Calculated properties

With PBE0-D3(BJ)//ωB97X-D3(BJ), we obtain for the appearance of Cr⁺ from gas-phase CrCl under electron impact (co-products: Cl + 2 e⁻) (remark: not checked against measurements) a thermochemical threshold at 0 K of 10.83 eV.
With ωB97M-V/SMD//B3LYP-D4 with no outer waters, we obtain for the uncharged aqueous species [Ti(C₃H₆NO₂)(OH)₃(H₂O)] (distorted octahedral, singlet, ligand bound by 1 amine N and 1 carboxyl O; ligand, in any protonation state: L-alaninate) a HOMO energy of -10.221 eV, an E_LUMO (possibly a diffuse state) of 0.598 eV, a continuum solvation energy of -162.9 kJ mol⁻¹ and a dipole moment of 12.58 D.
Calculations on CCO(ads) → CO(ads) + C(ads) on Mo(110) with harmonic transition-state theory on RPBE//rev-vdW-DF2 yield a log10(k1/s⁻¹), forward step, T = 200 °C of 7.0, a log10(k1/s⁻¹), forward step, T = 300 °C of 8.2, a log10(k1/s⁻¹), forward step, T = 400 °C of 9.1 and a log10 of the reverse rate constant in s⁻¹ at 300 °C, per site at unit coverages of 5.4.
Calculations on a gold-for-silicon substitution (Au_Si) in alpha-quartz silicon(IV) oxide (P3₂21) (charge -1, atom: O with 1 Si at 1.60 Å and 1 Au at 1.95 Å, 1.9 Å from the defect) with r2SCAN ΔSCF (remark: such values missed their lab check) yield an O 1s core-level binding energy shift from the defect-free crystal of -2.50 eV, an initial-state contribution to the O 1s core-level shift relative to the perfect crystal of -1.54 eV and a final-state contribution to the O 1s core-level shift relative to the perfect crystal of -0.96 eV.
Calculations on gaseous WO2 with PBE0-D3(BJ) yield a relative energy of the triplet state (singlet = 0) of 12.4 kJ mol⁻¹.
With HSE06 on r2SCAN geometries, we obtain for an O atom (bonded to 1 In, 1 Ga and 2 Zn; 3.58 Å from the defect) at an O vacancy (charge 0; the missing O was bonded to 1 In, 1 Ga and 2 Zn; nearest metals Ga at 1.7 Å, In at 1.8 Å, Zn at 2.5 Å, Zn at 2.6 Å and Ga at 3.4 Å) in melt-quenched amorphous InGaZnO₄ (quench rate 270 K/ps) (remark: such values missed their lab check; a learned potential made the glass) a ¹⁷O QCC (C_Q) of -1.71 MHz.
With DFT-PBEsol, we obtain for pseudomorphic Co on Fe(110) (remark: the same calculation in r2SCAN+rVV10 missed its lab check on wetting) a formation energy per atom of monolayer 1 relative to the unstrained bulk metal (negative = wetting) of -0.07 eV, a Δγ = (EML/sub − E_sub − N E_bulk)/A of -0.19 J m-2, a −E_ads per atom for the first monolayer, relative to free atoms (positive = bound) of 5.89 eV and a subsurface burial energy of the first monolayer, per atom (negative if burial is favored) of 0.08 eV.
Calculations on a Si atom (bonded to 1 H at 1.50 Å and 4 O at 1.65 to 1.78 Å; bonded to the added H; 5.1 Å into the amorphous SiO2 from the interface) at interstitial H (charge -1; 6.0 Å into the amorphous SiO2 from the interface) in a stack of SiO₂/Si(111) with r2SCAN ΔSCF on HSE06 geometries (remark: atoms' shifts narrowly missed their lab check; one small model of the interface; the frozen core made Si's shifts 12% too large in test molecules) yield a Si 2p binding energy shift with respect to the same atom without the defect of -1.98 eV.
Calculations on the decomposition of adsorbed SiCl₃I to adsorbed SiCl₂I and adsorbed Cl on silicon-terminated HfSi(210) (indexed with b < c < a) with harmonic transition-state theory on RPBE//rev-vdW-DF2 (remark: it probably has a faster way to split; no saddle was found on the path) yield a log10 of the reverse rate constant in s⁻¹ at 300 °C, per site at unit coverages of 2.6 and a log₁₀ of the surface reaction probability per collision from the gas phase at 300 °C of 0.0.
With r2SCAN+rVV10, we obtain for the etch step (*Ge)2SiH2 + H(g) → (*Ge)SiH3 + *Ge• (H• breaking the Si-Ge back bond, from the Si side; once the site has reacted with 1 H2) on H-terminated Si₀.₅Ge₀.₅(100)-(2×1) surface with one H per dimer atom (at a site where one Si atom starts bonded to H at 1.49, H at 1.49, Ge at 2.38, Ge at 2.38 Å, 1.22 nm² cell) (remark: not checked against measurements; one random arrangement of the alloy) a ΔE from the separated reactants to the product of -1.25 eV.
Calculations on an arsenic-for-oxygen substitution (As_O) in α-aluminium oxide (R3̄c) (charge -1, no free-carrier scattering, 1e20 defects/cm³, averaged over directions) with r2SCAN + T-matrix and Boltzmann transport (remark: this method missed its lab check on dopants that give free carriers; the defect's scattering is probably a little low) yield a κ_lat at room temperature with the defect modeled as a pure force-constant perturbation of 27.0 W/mK.
Calculations on Ti in place of one Cu atom in the top plane of the Cu(100) surface with rev-vdW-DF2 (remark: this method missed its lab check on pure metals; magnetic, but relaxed without spin) yield a Ti_Cu defect formation energy with chemical potentials from solid Ti and solid Cu of 0.58 eV and an energy change on moving the impurity to this site from an equivalent site 5.4 Å below the surface of 0.51 eV.
Calculations on the reaction HfCl4 → HfCl3* + Cl* at a full inhibitor layer of hexafluoroacetylacetone (enol) (bound by Hhfac → C5HO2F6* + ½ H2; 2.0 per nm²), less one molecule per cell, on bare tungsten(110) (1.48 nm² cell, gas at 10 Pa) with transition-state theory on rev-vdW-DF2//r2SCAN+rVV10 (remark: not checked against measurements; the product can fall back, so it assumes a further step that takes 1 s; with estimated vibrations) yield a log10(r_net / s⁻¹) per site at 150 °C, competing reactions neglected of 3.1, a log10(r_net / s⁻¹) per site at 250 °C, competing reactions neglected of 2.6 and a log10(r_net / s⁻¹) per site at 350 °C, competing reactions neglected of 2.3.
With PBEsol on HSE06 geometries, we obtain for interstitial C in monoclinic HfO2 (P21/c) (charge -1, spin 1/2, about C1 symmetry, nucleus: Hf with 7 O at 2.04 to 2.28 Å and 1 C at 2.51 Å, 2.51 Å from the atom with the most spin) (remark: this charge is never the stable one; the isotropic part lacks core polarization) an isotropic component of the ¹⁷⁷Hf hyperfine tensor of -8.85 MHz and an axial part (A∥ − A_iso)/2 of the ¹⁷⁷Hf hyperfine tensor of 2.73 MHz.
With HSE06 on r2SCAN+rVV10 geometries, we obtain for ZrO₂:Ti (Pca2₁, Ti on 3.12% of cation sites) (stress-free, one quasi-random Zr31TiO64 cell, lowest unconstrained path found for polarization reversal in 32 formula units) (remark: not checked against measurements; its saddle is one of uniform reversal) a ferroelectric switching energy barrier of 33.1 meV per formula unit.
Calculations on the gas-phase reaction W(OtBu)6 + H2O → W(OH)(OtBu)5 + tBuOH with transition-state theory on ωB97M-V//PBE0-D3(BJ) (remark: not checked against measurements; the barrier from the reactants' complex may be much higher) yield a log10 of the pseudo-first-order rate coefficient (s⁻¹) at 200 °C under 100 Pa of the co-reactant of -16.5, a log10 of the pseudo-first-order rate coefficient (s⁻¹) at 300 °C under 100 Pa of the co-reactant of -13.4 and a log10 of the pseudo-first-order rate coefficient (s⁻¹) at 400 °C under 100 Pa of the co-reactant of -11.3.
With HSE06-D3(BJ)//r2SCAN+rVV10, we obtain for the reaction AsH2C(CH3)3(g) → AsHC(CH3)3* + H* (dissociative adsorption) at the two atoms of the upper terrace's last dimer (bare Si and bare Si) on clean vicinal Si(001)-2×1 with rebonded SB steps (4.73 nm² cell) (remark: not checked against measurements; a bare dimer is flat rather than buckled in some state; a structure isn't fully relaxed; the steps were kept buckled, though a level form with spins is lower in some methods) a ΔE_rxn from the separated reactants to the product of -2.66 eV.
With rev-vdW-DF2, we obtain for Ru(cyclo[C(CH2CH2)CHCHCHCH])(EtCp) adsorbed on Ru(10-11) (remark: this method missed its lab check; some starts fell apart, so it may be short-lived) an E_f [reference phases: Ru(s), CH₄(g), H₂(g)] of 10.58 eV.
Calculations on surface-bound AlH₂(CH₃) on aluminum-terminated Al₃Ti(110) with r2SCAN+rVV10//rev-vdW-DF2 (remark: the same calculation in rev-vdW-DF2 missed its lab check) yield an Ead (negative = bound) of -2.22 eV and an E_f [reference phases: Al(s), CH₄(g), H₂(g)] of -0.47 eV.
With LC-ωPBE-D3(BJ)/SMD//B3LYP-D4, we obtain for the SiON wet-etch step in which F⁻ cleaves the Si-O bond of the model cluster Si(OSiH₃)₂(NH₂)-OSiH₃ in water (3 further explicit waters, etchant at 1 mol/L, an alternative to the lowest path found, associative path) (remark: this method missed its lab check) a Gibbs free energy of activation ΔG‡ at 25 °C for the greatest climb from the reactants or any previously reached minimum of 88.8 kJ mol⁻¹.
With r2SCAN-D4//ωB97X-D3(BJ), we obtain for dissociative electron ionisation of an isolated WOS₂ molecule into WS₂⁺, atomic oxygen and 2 outgoing electrons (remark: not checked against measurements) a thermochemical threshold at 0 K of 14.73 eV.
Calculations on the dissociation of an isolated WSCl₂ molecule into WSCl and Cl⁻ upon capture of a free electron with ωB97M-V//ωB97X-D3(BJ) (remark: not checked against measurements; a ground state's spin is unsure) yield a thermochemical threshold at 0 K of 0.96 eV.
With r2SCAN+rVV10//rev-vdW-DF2, we obtain for NiAs-type vanadium monophosphide (P6₃/mmc) (remark: not checked against measurements) an enthalpy of formation at 298 K from solid V and black phosphorus (harmonic approximation) of -0.906 eV atom⁻¹.
Calculations on Ti(HF)NF adsorbed on N/Ti-terminated TiN(100) with optB88-vdW//rev-vdW-DF2 (remark: the same calculation in rev-vdW-DF2 missed its lab check; some starts fell apart, so it may be short-lived) yield a formation energy relative to Ti(s), HF(g), NH₃(g) and H₂(g) of -2.55 eV.